GW (G0W0@PBE) run on MoO3-II in P21/m finished: calculated energy gap = 3.23 eV [measured: MoO3 (Pnma): band gap 2.9 eV (direct)]
MACE-MPA-0+D3(BJ) (machine-learned potential) run on zinc-blende AlN, +2% biaxial strain parallel to (111) finished: E_strained − E_unstrained = 12.44 meV atom⁻¹, mean in-plane normal stress in the tension-positive convention = 9.190 GPa
DFT-r2SCAN run on In₂KCAs in P4mm finished: V/N = 26.3 Å^3/atom
DFT-r2SCAN run on TiZr₂HfO₈ in Cm, +1.5% biaxial strain parallel to (010) finished: distance from Ti to its farthest first-shell neighbor = 2.024 angstrom, lattice strain perpendicular to the (010) planes = -1.140 %
DFT-PBE run on NbTaAgLiO₆ in R3, uniaxial strain ∥ [1-100]: +1% (remark: doubtful) finished: average electron effective mass = 1.21 m_e
DFT-PBE run on Mg2CdZn3O6 in P3m1 finished: elastic constant C13 = 94.47 GPa, elastic constant C33 = 280.9 GPa, elastic constant C44 = 55.24 GPa
optB88-vdW run on BiSbS3, sheet, -0.8% biaxial strain in its plane (remark: doubtful) finished: electron affinity (EA) = 5.51 eV
DFT-PBE run on ZnGaInO₄ in R3m finished: hole conductivity effective mass (directional harmonic mean) = 1.011 m_e
DFT-r2SCAN run on Cd4SSe2Te in P3m1 finished: hole conductivity effective mass (directional harmonic mean) = 0.291 m_e
DFT-PBEsol run on SiGe₉ in Imm2, -1.5% equibiaxial strain in (100), other strain components zero finished: nearest-neighbor distance averaged over all atoms = 2.412 angstrom, shortest Si–neighbor distance in the first coordination shell = 2.380 angstrom, distance from Si to its farthest first-shell neighbor = 2.405 angstrom
revTPSS run on rock-salt ZnO in Fm-3m finished: calculated Eg (direct) = 2.134 eV [measured: ZnO (wurtzite, P63mc): band gap 3.2 eV]
DFT-PBEsol run on ZnMgO₂ in P3m1 finished: static dielectric constant κ = 7.6